crystal  symmetry  case  theory  ionisation energy [eV]
AlBNP  P3m1, No. 156  (11-20) facet, 9.5 Å thick layer  rev-vdW-DF2  5.33